Compound	Case	Functional	Lattice thermal conductivity [W/(m K)]	Isotopically pure lattice thermal conductivity [W/(m K)]	Lattice thermal conductivity in 100 nm grains [W/(m K)]	Lattice thermal diffusivity [mm²/s]	Isochoric heat capacity [MJ/(m³ K)]	Heat capacity weighted anharmonic linewidth percent of frequency	observed
orthorhombic BaF2	at 300 K	r2SCAN	1.6	1.6	1.3	0.72	2.16	5.3	BaF2 (cubic, Fm-3m): thermal conductivity 11.7 W/(m K) (286 K)